DFT results

1. O vacancy with 2 N in place of 2 O beside it near the interface of amorphous Al2O3 on monolayer MoS2, depth in a-Al₂O₃ = 1.5 Å, relative to interface 1: HSE06+D3(BJ) (remark: one site in one model; includes a wider rearrangement of the stack; its depth differs with its charge; this method missed its lab check) Fermi level at the +3/+1 charge-state crossover, relative to the monolayer MoS₂ VBM 0.67 eV